{"formula": "Sc4Ir7Ge6", "sg": "Im-3m", "xc": "HISS", "density of electronic states g(E) within roughly 0.4 eV on either side of the Fermi level [states/eV per atom]": 0.314}
{"formula": "Ti6Sn2O", "sg": "P-3m1", "xc": "r2SCAN", "density of electronic states g(E) within roughly 0.4 eV on either side of the Fermi level [states/eV per atom]": 0.911}
{"formula": "Fe5GaAl2", "sg": "I4/mmm", "case": "neutral Fe vacancy defect (VFe) (next to 8 Fe), 32-atom cell", "xc": "r2SCAN", "remark": "doubtful: it relaxed to a cell whose proportions differ from the given one's by over 8%", "density of electronic states g(E) within roughly 0.4 eV on either side of the Fermi level [states/eV per atom]": 0.657, "spin polarization near the Fermi level [%]": -46.13, "total spin moment per cell [μ_B]": 47.23, "largest local magnetic moment (spin contribution) [μ_B]": 2.873}
{"formula": "Hf4ZnN2", "sg": "P21/m", "xc": "HSE06", "density of electronic states g(E) within roughly 0.4 eV on either side of the Fermi level [states/eV per atom]": 0.244}